Compound	Symmetry	Case	Method	Result
CuTe	Fm-3m	-	r²SCAN+D3(BJ)	N(E) within ~0.2 eV of E$_F$ 0.472 states/eV per atom; average band velocity magnitude at E$_F$ 9.747 10⁵ m/s; modulus of rigidity (Hill average) 27.74 GPa; Young's modulus (Voigt–Reuss–Hill average) 75.05 GPa; isotropic Poisson ratio (VRH) 0.353; longitudinal sound speed in the polycrystalline material 3.909 km/s
TaNb3N4	R-3m	at 3 GPa	DFT-r2SCAN	N(E) within ~0.2 eV of E$_F$ 0.432 states/eV per atom
monoclinic PdNiGeSi	No. 6	applied [100]–[010] shear of +1.8%	DFT (LDA)	N(E) within ~0.2 eV of E$_F$ 0.258 states/eV per atom; E$_{strain}$ 1.398 meV atom⁻¹; shearing stress (τ) 1.844 GPa
PtNiCu2	Cm	-	DFT-PBEsol	N(E) within ~0.2 eV of E$_F$ 0.909 states/eV per atom; average band velocity magnitude at E$_F$ 2.692 10⁵ m/s; maximum atom-resolved spin moment 0.170 Bohr magnetons
hexagonal LaPd$_2$Si$_3$	No. 191	lattice fixed to that of LaPd$_2$Ga$_3$	DFT-PBEsol	N(E) within ~0.2 eV of E$_F$ 0.423 states/eV per atom
tetragonal PtCuAl$_4$	No. 123	-	WC	N(E) within ~0.2 eV of E$_F$ 0.368 states/eV per atom
tetragonal Ti$_2$Ta$_2$NbCo$_5$	No. 123	+3% biaxial strain parallel to (110)	DFT-r2SCAN	N(E) within ~0.2 eV of E$_F$ 1.002 states/eV per atom
rhombohedral Ti$_4$NbN$_5$	No. 166	+1.5% axial strain in the [11-20] direction	DFT-PBE	N(E) within ~0.2 eV of E$_F$ 0.422 states/eV per atom; E$_{strain}$ 2.778 meV atom⁻¹; uniaxial stress (tension positive) 5.944 GPa
cubic ordered Mg$_{0.75}$Cd$_{0.25}$	No. 221	lattice fixed to that of Mg$_3$Tm	PW91	N(E) within ~0.2 eV of E$_F$ 0.473 states/eV per atom; average band velocity magnitude at E$_F$ 11.10 10⁵ m/s
CoNi2Cu3Sn2	Pm	-3% uniaxial strain along [100]	DFT (LDA)	N(E) within ~0.2 eV of E$_F$ 0.594 states/eV per atom; E$_{strain}$ 4.589 meV atom⁻¹; uniaxial stress (tension positive) -3.720 GPa
orthorhombic CoAgInSb	No. 31	lattice fixed to that of CoAgAlSb	r²SCAN+rVV10	N(E) within ~0.2 eV of E$_F$ 0.493 states/eV per atom
rhombohedral Zr$_2$NP	No. 166	-	DFT-PBE	N(E) within ~0.2 eV of E$_F$ 0.277 states/eV per atom; average band velocity magnitude at E$_F$ 3.877 10⁵ m/s
C15b Laves phase MgCu$_4$Sn	-	-1% axial strain in the [110] direction	DFT (LDA)	N(E) within ~0.2 eV of E$_F$ 0.147 states/eV per atom
tetragonal TiVO$_4$	No. 119	(001) plane strained biaxially by +1.5%, remaining dimensions unchanged	DFT (LDA)	N(E) within ~0.2 eV of E$_F$ 0.543 states/eV per atom; spin polarization near E$_F$ 82.37 %; maximum atom-resolved spin moment 0.764 Bohr magnetons; E$_{strain}$ 7.823 meV atom⁻¹; avg. in-plane stress (+ = tension) 7.975 GPa
CdI2-type platinum(IV) selenide	-	(0001) plane strained biaxially by +1.5%, remaining dimensions unchanged	PBE+D3(BJ)	N(E) within ~0.2 eV of E$_F$ 0.248 states/eV per atom; E$_{strain}$ 6.763 meV atom⁻¹; avg. in-plane stress (+ = tension) 3.551 GPa
Ti3PtSi4	Pm	-4.5% uniaxial strain along [001]	DFT-r2SCAN	N(E) within ~0.2 eV of E$_F$ 0.574 states/eV per atom; E$_{strain}$ 9.268 meV atom⁻¹; uniaxial stress (tension positive) -4.335 GPa